Calculations on the band of the Si-O stretch of O bonded to Hf and Si (mixed with the Hf-O stretch of O bonded to Hf and Si; one mode per cell) at the reacting site before the step O-HfCl3* + iPrOH → O-HfCl2(OiPr)* + HCl (earlier: HfCl4 binds at O-H and loses Cl as HCl) on α-cristobalite SiO₂(101) surface with 4.9 single silanol groups per nm² (1.6 nm² cell) with GGA-PBEsol (remark: not checked against measurements; rough, from few k-points) yield an in-plane infrared intensity I_x + I_y per cell of 210 km/mol.